First-principles data

[optB88-vdW//rev-vdW-DF2] the reaction CH3CH2CH* → CH3CH2C* + H* on Si-terminated NiSi2(111) (remark: not checked against measurements): ΔE_rxn (species adsorbed separately) = 0.50 eV
[HSE] ZrO2 [P42/nmc], Er on Zr's site (remark: this charge state isn't settled): distance between Er and its nearest neighbor O in the +1 charge state = 2.16 Å, Er dopant offset from the lattice site at q = +1 = 0.09 Å, distance between Er and its nearest neighbor O in the -1 charge state = 2.22 Å, Er dopant offset from the lattice site at q = -1 = 0.00 Å
[ωB97M(2)//PBE0-D3(BJ)] gas-phase reaction ZrCl4(PH3) → ZrCl4 + PH3 (remark: not checked against measurements): BDE at 298 K = 40.9 kJ mol⁻¹
[harmonic transition-state theory on rev-vdW-DF2] CHCHCHO(a) → CCHCHO(a) + H(a) on the Cu(111) facet (remark: this method missed its lab check on barriers): log10(k_1/s⁻¹), forward step, T = 200 °C = 3.9, log10(k_1/s⁻¹), forward step, T = 300 °C = 5.5, log10(k_1/s⁻¹), forward step, T = 400 °C = 6.6, log10 of the reverse rate constant in s⁻¹ at 300 °C, per site at unit coverages = 7.9
[DD-PBE0] F interstitial in 3:2:1 (In:Ga:Zn) amorphous In-Ga-Zn oxide, E_F at the CBM, referenced to ½F2 (remark: a learned potential made the glass; not checked against measurements): formation energy standard deviation among defect sites, charge -1 = 0.27 eV
[r²SCAN] interstitial H in amorphous In-Zn oxide (In:Zn = 2:1), charge -1, with H bonded to In at 1.73 Å, Zn at 1.82 Å, In at 2.11 Å, and 2.25 Å from the nearest O (remark: a learned potential made the glass; this method's wavenumbers just missed their lab check): harmonic ν_max of H = 1832 cm^-1, QTAIM charge of H = -0.40 e
[B2GP-PLYP-D3(BJ)//ωB97X-D3(BJ)] the gas-phase dissociation Zr(SiCl3)Cl3 → ZrCl3 + SiCl3 (remark: not checked against measurements): dissociation energy at 0 K = 2.58 eV
[PBE0-D3(BJ)//ωB97X-D3(BJ)] the gas-phase dissociation AlF2(NH2) → AlF(NH2) + F (remark: not checked against measurements): dissociation energy at 0 K = 6.51 eV
[HSE06 on r2SCAN+rVV10 geometries] freestanding (100)-oriented Hf0.5Zr0.5O2 thin film 6 cation layers thick, cut from the ferroelectric orthorhombic Pca2_1 phase, polar c axis, alternating Hf/Zr planes, 1 × (O → NH) per 26 Å² surface cell on each side (remark: this method missed its lab check; sensitive to the arrangement of H; the k-mesh can miss a band edge): IP (bulk VBM, P⁺ surface) = 7.46 eV, bulk-referenced IP on the negative side of the polarization = 7.68 eV
[RPBE-D3//r2SCAN+rVV10] tricarbonyl(2,3-dimethylbutadiene)ruthenium adsorbed on amorphous Si3N4 with 4.3 NH2 and 4.3 NH per nm², molecular adsorbate, areal density 0.86 nm⁻² (remark: not checked against measurements; one small patch, and a learned potential made the glass; the surface is metastable, as it has a lower form): adsorption energy E_ads (negative = exothermic) = -0.74 eV
[RPBE//r2SCAN+rVV10] pristine anatase TiO2(101), etch step SF6(g) → F (on 1 Ti) + SF5 (on 1 O) (SF6 breaking its S-F bond), simulation cell with a 1.16 nm² cross-section parallel to the surface (remark: not checked against measurements): activation barrier relative to the adsorbed state = 2.47 eV, transition-state energy relative to the separated reactants = 2.70 eV, activation energy of the reverse reaction = 2.81 eV, effective activation energy E_a,eff (largest uphill climb from any state to a later one) = 2.70 eV
[rev-vdW-DF2//r2SCAN+rVV10] amorphous Al2O3 with 7.2 OH/nm², reaction PH3 → PH2* + H* (with the H going to the surface's O), cell footprint 1.11 nm² (remark: r2SCAN+rVV10 missed its lab check on barriers; one patch of a glass that a learned potential made; other bonds change too; the slab has a lower form): transition-state energy relative to the separated reactants = 0.88 eV
[GGA-PBEsol] wurtzite AlN in which Mg replaces 18.8% of the cations and 6.25% of the N sites are left vacant for charge compensation, zero stress, one Al39Mg9N45 special quasirandom structure (SQS), single-domain (remark: the same calculation in r2SCAN+rVV10 missed its lab check): piezoelectric tensor component d33 = 13.0 pm/V, piezoelectric tensor component d31 = -4.6 pm/V, piezoelectric tensor component d15 = -3.9 pm/V, thin-film piezoelectric coefficient d33,f along c, substrate-clamped = 8.94 pm/V
[r2SCAN ΔSCF on r2SCAN+rVV10 geometries] bare RuAl(110) surface, Si atom (bonded to 3 H and N) of intact adsorbed SiH3(NiPr2), coverage 1.00 × 10¹⁴ cm⁻² (remark: not checked against measurements; at best metastable, as a reacted form is lower; the hole is probably overscreened in this small cell; a charge-transfer final state, so the main line may lie higher): vacuum-referenced Si 2p3/2 BE shift (adsorbate-free substrate's work function added) from the gas-phase SiH3(NiPr2) value for Si with bonds to 3 H and N = -0.53 eV, final-state (screening) part of the Si 2p3/2 shift (relative to Si bonded to 3 H and N in gaseous SiH3(NiPr2), after adding the adsorbate-free surface's work function) = -1.56 eV
[r²SCAN] germanium (Ge), Ag at a substitutional site, total magnetic moment 1 μB for q = 0 and 2 μB for q = -1 (remark: the spin is unsure; depends on the cell's size; such values missed their lab check): E(q = 0, R_eq of q = -1) − E(q = 0, R_eq of q = 0) = 0.02 eV, electron–phonon coupling strength (Huang–Rhys factor) in charge state 0, from the geometry of charge state -1 = 2.8, accepting-mode phonon energy ħΩ for charge state 0, along the 0/-1 configuration coordinate = 9 meV, E(q = -1, R_eq of q = 0) − E(q = -1, R_eq of q = -1) = 0.04 eV, electron–phonon coupling strength (Huang–Rhys factor) in charge state -1, from the geometry of charge state 0 = 4.3, accepting-mode phonon energy ħΩ for charge state -1, along the 0/-1 configuration coordinate = 8 meV
[ωB97M-V//ωB97X-D3(BJ)] gas-phase dissociation TaCl5(py)⁺ → TaCl5⁺ + pyridine, py: pyridine (remark: not checked against measurements): dissociation energy at 0 K = 2.12 eV
[ωB97M-V//ωB97X-D3(BJ)] gas-phase dissociation BMe(NEt2)⁺ → B(NEt2)⁺ + CH3 (remark: not checked against measurements): dissociation energy at 0 K = 5.58 eV
[PBE0-D3(BJ)] gaseous Sc(acac)3, acac: acetylacetonate: electric dipole moment = 0.05 D, E(HOMO) = -6.43 eV, computed HOMO-LUMO gap = 5.08 eV, vibrational energy at 0 K = 887.8 kJ mol⁻¹, S° at 298 K = 724 J/(mol K)
[harmonic transition-state theory on rev-vdW-DF2] the reaction CH3CH(CH3)CHC(CH3)CH3* → CH3C(CH3)CHC(CH3)CH3* + H* on Ru(10-15) (remark: this method missed its lab check on barriers): log10(k_1/s⁻¹), forward step, T = 200 °C = 12.0, log10(k_1/s⁻¹), forward step, T = 300 °C = 12.3, log10(k_1/s⁻¹), forward step, T = 400 °C = 12.5, log10 of the reverse rate constant in s⁻¹ at 300 °C, per site at unit coverages = 6.0, log10 of the fraction of gas-phase collisions with the surface that lead to reaction at 300 °C = 0.0
[r2SCAN+rVV10] Si(100)-(2×1), with one H on each dimer atom, band of the Si-H stretch of SiH bonded to Ru and three Si (one mode per cell) at the reacting site after the step Si-H* + RuCp2 → Si-Ru(C5H5)* + CpH, 1.2 nm² cell (remark: the product may have lower forms): ν̃_harm = 2022 cm^-1, Morse-estimated fundamental ν_01 = 1935 cm^-1, vibrational wavenumber in the harmonic approximation with hydrogen exchanged for deuterium = 1453 cm^-1
[B2GP-PLYP-D3(BJ)//ωB97X-D3(BJ)] gaseous Cu(OMe)2, name: dimethoxocopper (remark: not checked against measurements): vertical ionization energy = 8.38 eV
[r2SCAN+rVV10] bare AlN(10-10) surface, C atom (bonded to 3 H and Al, and to Al of the surface) of intact adsorbed AlMe2Cl, coverage 1.08 × 10¹⁴ cm⁻² (remark: at best metastable, as a reacted form is lower): smallest bond length d(C–H) = 1.09 Å, d_max(C–H) = 1.11 Å, bond distance R(C–Al) = 2.27 Å, C–Al(surf) bond length = 2.09 Å, height above the topmost non-hydrogen atom of the adsorbate-free surface = 2.1 Å
[r²SCAN] amorphous InGaZnO4, O atom (bonded to 1 In, 2 Ga and 1 Zn; 3.47 Å from the defect) at interstitial H (charge -1; as a hydroxyl; nearest metals Ga at 2.5 Å, Ga at 2.5 Å, Zn at 2.6 Å, Zn at 3.0 Å and In at 3.3 Å) (remark: such values missed their lab check; a learned potential made the glass; it may ionize in a larger cell; metals trap two of the electrons, and in HSE06 such forms are almost never as stable as charge +1; includes a lasting rearrangement of the glass): C_Q(¹⁷O) = 2.88 MHz, asymmetry parameter η of the electric field gradient tensor = 0.56
[HSE] alpha-beryllia, Y substituting for Be (remark: the carriers may be the host's own; this method missed its lab check): highest stable defect charge state = 1 e